Computed values

tetragonal NbMoN (space group P4/nmm, #129) (-1% equibiaxial strain in (001)) was studied in MACE-MPA-0 (machine-learned potential) (remark: without LO-TO splitting), where its top zone-centre optical mode equals 453 cm-1.
orthorhombic CaLaNi$_2$Si$_4$ (space group Amm2, #38) (+1% equibiaxial strain in (100)) was studied in r2SCAN (remark: without LO-TO splitting), where its top zone-centre optical mode equals 384 cm-1.
Within PBEsol, Au2CdGeTe4 (space group I-42m) (on the lattice of Au2CdSiTe4) (remark: without LO-TO splitting) is found to have a top zone-centre optical mode of 213 cm-1.
Within PBEsol, rhombohedral Y$_6$SbO$_{12}$ (space group R$\bar{3}$, #148) (remark: without LO-TO splitting) is found to have a top zone-centre optical mode of 664 cm-1.